First-principles data

formula	symmetry	case	method	remark	result	observed
ordered Ta$_{0.4}$Nb$_{0.6}$N	#12	at a pressure of 8 GPa	PBEsol	-	density of states within about 0.2 eV of the Fermi level 0.368 states/eV per atom	-
CoIr3Si4	Pm	-	optB88-vdW	-	density of states within about 0.2 eV of the Fermi level 0.384 states/eV per atom	-
magnesium copper oxide (MgCuO2)	P4/nmm	on the lattice of MgSnO2	rev-vdW-DF2	doubtful	density of states within about 0.2 eV of the Fermi level 0.337 states/eV per atom	-
MnP-type PtGe	#62	-	MS2	-	density of states within about 0.2 eV of the Fermi level 0.237 states/eV per atom	-
tantalum niobium phosphide (TaNb$_2$P$_3$)	#164	-	LAK	-	density of states within about 0.2 eV of the Fermi level 0.646 states/eV per atom	-
Pt$_4$AgLiIn$_2$ intermetallic	#123	at the lattice parameters of Pt$_4$AgCuIn$_2$	PBEsol	-	density of states within about 0.2 eV of the Fermi level 0.263 states/eV per atom	-
zirconium nickel telluride (Zr$_6$NiTe$_2$)	#189	(0001) in-plane biaxial strain of +3.6%, no out-of-plane cell relaxation	PBEsol	-	density of states within about 0.2 eV of the Fermi level 0.694 states/eV per atom; energy relative to the unstrained cell 45.79 meV/atom; mean in-plane stress, positive in tension 9.024 GPa	-
tetrataenite (NiFe)	-	-	PBE	-	density of states within about 0.2 eV of the Fermi level 0.638 states/eV per atom; mean Fermi velocity 4.687 10⁵ m/s; spin polarisation near the Fermi level -44.69 %; largest spin moment on one atom 2.635 μB	Fe0.5Ni0.5 (alloy, Fm-3m): ordered moment 2.54 μB (single crystal, for Fe, 300 K, disordered, neutron scattering)
hafnium tin selenide (HfSnSe$_4$)	#123	at a pressure of 4 GPa	r2SCAN	-	density of states within about 0.2 eV of the Fermi level 0.496 states/eV per atom	-
Li2PtGa	F-43m	-	PBE	-	density of states within about 0.2 eV of the Fermi level 0.348 states/eV per atom; mean Fermi velocity 8.515 10⁵ m/s; Drude plasma energy (mean over directions) 7.200 eV; resistivity times mean free path, ρλ (mean over directions) 8.864 10⁻¹⁶ Ω m²	-
NbW3S8	-	sheet	GFN1-xTB (tight binding)	-	density of states within about 0.2 eV of the Fermi level 0.505 states/eV per atom	-
Ta2WGe6	C222	-4.5% uniaxial strain along [100], other dimensions held	PBE	-	density of states within about 0.2 eV of the Fermi level 0.306 states/eV per atom; energy relative to the unstrained cell 32.93 meV/atom; uniaxial stress, positive in tension -15.29 GPa	-
CrMoCN	#187	at a pressure of 8 GPa	PBEsol	-	density of states within about 0.2 eV of the Fermi level 0.359 states/eV per atom	-
vanadium ruthenium cobalt silicide (V$_3$RuCo$_2$Si$_3$)	#44	-2.4% equibiaxial strain in (001)	PW91	-	density of states within about 0.2 eV of the Fermi level 0.460 states/eV per atom	-
zinc-blende GaBi	-	at the lattice parameters of GaSb	PBE	-	density of states within about 0.2 eV of the Fermi level 0.080 states/eV per atom	-
InGaSbCl	P3m1	-	LDA	-	density of states within about 0.2 eV of the Fermi level 0.282 states/eV per atom	-
TaZrMo4	F-43m	at 10 GPa	PBE	-	density of states within about 0.2 eV of the Fermi level 0.650 states/eV per atom	-
NiCuSe$_2$S$_2$	#10	uniaxially strained by +1% along [001]	PBEsol	-	density of states within about 0.2 eV of the Fermi level 0.543 states/eV per atom; energy relative to the unstrained cell 0.317 meV/atom; uniaxial stress, positive in tension 0.667 GPa	-
iron gold boride (FeAuB$_8$)	#12	-	revPBE	doubtful	density of states within about 0.2 eV of the Fermi level 0.304 states/eV per atom	-
Hg$_2$PCl	#160	at the lattice parameters of Hg$_2$AsCl	PW91	-	density of states within about 0.2 eV of the Fermi level 0.117 states/eV per atom	-
HfTiGe$_2$Si$_2$	#5	+2.4% equibiaxial strain in (001)	PBE	-	density of states within about 0.2 eV of the Fermi level 0.345 states/eV per atom	-
Zr$_4$In$_2$CN	#164	at the lattice parameters of Ti$_4$In$_2$CN	PBE	-	density of states within about 0.2 eV of the Fermi level 0.327 states/eV per atom	-
lithium lanthanum zinc arsenide (LiLaZnAs$_2$)	#47	at a pressure of 5 GPa	r2SCAN	doubtful	density of states within about 0.2 eV of the Fermi level 0.279 states/eV per atom	-
tantalum manganese antimonide (Ta$_3$Mn$_3$Sb$_2$)	#25	-	PBE	-	density of states within about 0.2 eV of the Fermi level 0.637 states/eV per atom; spin polarisation near the Fermi level 30.46 %; largest spin moment on one atom 2.375 μB	-
B4SbN3	P-43m	-	PBE	-	density of states within about 0.2 eV of the Fermi level 0.080 states/eV per atom	-
Sb$_4$Bi$_3$Br$_3$	#12	-	PBE	-	density of states within about 0.2 eV of the Fermi level 0.541 states/eV per atom	-
WMo2	Fmmm	+1.2% shear strain between [100] and [001]	PBEsol	-	density of states within about 0.2 eV of the Fermi level 0.573 states/eV per atom; mean Fermi velocity 7.303 10⁵ m/s; energy relative to the unstrained cell 0.877 meV/atom; shear stress 1.489 GPa	-
TiMoNb$_3$Ru$_5$ intermetallic	#6	-	r2SCAN	-	density of states within about 0.2 eV of the Fermi level 0.622 states/eV per atom	-
palladium nickel silicide (PdNiSi)	#156	uniaxially strained by +1.5% along [1$\bar{1}$00]	AM05+SOC	-	density of states within about 0.2 eV of the Fermi level 0.507 states/eV per atom	-
Na4MgAu	I422	-	WC	-	density of states within about 0.2 eV of the Fermi level 0.389 states/eV per atom	-
L12 NbCo$_3$	-	-	r2SCAN	-	density of states within about 0.2 eV of the Fermi level 0.837 states/eV per atom; mean Fermi velocity 2.905 10⁵ m/s	-
iridium ruthenium silicide (IrRuSi$_2$)	#31	-	r2SCAN	-	density of states within about 0.2 eV of the Fermi level 0.265 states/eV per atom	-